{"compound": "CuH", "space_group": "Fm-3m", "method": "r2SCAN+rVV10", "formation energy [eV per atom]": 0.24, "experimental value": "CuH (P63mc): formation enthalpy 5.1 kcal/mol, or 0.111 eV/atom (298 K)"}
{"compound": "TiTlCsO3", "space_group": "Cmcm", "method": "r2SCAN", "formation energy [eV per atom]": -2.35}
{"compound": "NaF2", "space_group": "Immm", "method": "r2SCAN+rVV10", "formation energy [eV per atom]": -1.95}
{"compound": "VCrLiF6", "space_group": "P42nm", "method": "r2SCAN+rVV10", "formation energy [eV per atom]": -3.16}
{"compound": "EuLiAs", "space_group": "P63/mmc", "method": "r2SCAN", "formation energy [eV per atom]": -1.20}
{"compound": "Au6KRb2", "space_group": "P4/mmm", "method": "r2SCAN", "formation energy [eV per atom]": -0.23}
{"compound": "Os2MnO6", "space_group": "P321", "method": "r2SCAN", "formation energy [eV per atom]": -1.35}
{"compound": "LiBaNbO4", "space_group": "P63", "method": "PBE", "formation energy [eV per atom]": -2.69}
{"compound": "HTeOF5", "space_group": "P21", "method": "r2SCAN+D4", "formation energy [eV per atom]": -1.90}
{"compound": "AuSrP", "space_group": "P-6m2", "method": "r2SCAN", "formation energy [eV per atom]": -1.03}
{"compound": "AlRh2Sc", "space_group": "R-3m", "method": "r2SCAN", "formation energy [eV per atom]": -1.11}
{"compound": "Al3Zn2CuCe3", "space_group": "P-62m", "method": "PBE", "formation energy [eV per atom]": -0.33}
{"compound": "MnLa2K2Te5", "space_group": "Cm", "method": "r2SCAN", "formation energy [eV per atom]": -1.49}
{"compound": "Al4RhLaSi2", "space_group": "P4/mmm", "method": "PBE", "formation energy [eV per atom]": -0.63}
{"compound": "ordered Cs0.2Li0.8Cl", "space_group": "F-43m", "method": "PBE", "formation energy [eV per atom]": -1.80}
{"compound": "U2O2Cl5", "space_group": "C2/m", "method": "r2SCAN", "formation energy [eV per atom]": -2.60, "experimental value": "U2O2Cl5 (phase not stated): formation enthalpy -2197.4 kJ/mol (single crystal, 298.15 K, solution calorimetry)"}
{"compound": "Ni3RbO6", "space_group": "P63/mcm", "method": "r2SCAN+rVV10", "formation energy [eV per atom]": -1.23}
{"compound": "NaCsSe", "space_group": "P4/nmm", "method": "PBE", "formation energy [eV per atom]": -1.11}
{"compound": "zinc pyrovanadate", "space_group": "P-31m", "method": "r2SCAN+rVV10", "formation energy [eV per atom]": -2.24}
{"compound": "RhMg2Se4", "space_group": "Imma", "method": "r2SCAN", "formation energy [eV per atom]": -0.89}
{"compound": "IrFeO4", "space_group": "I41md", "method": "r2SCAN+U", "formation energy [eV per atom]": -1.24}
{"compound": "2H-LiNbSe2", "space_group": "P63/mmc", "method": "r2SCAN+rVV10", "formation energy [eV per atom]": -1.25}
{"compound": "YThCo4B4", "space_group": "P4/mmm", "method": "r2SCAN", "formation energy [eV per atom]": -0.50}
{"compound": "NaAlC4", "space_group": "P42/nnm", "method": "r2SCAN", "formation energy [eV per atom]": 0.27}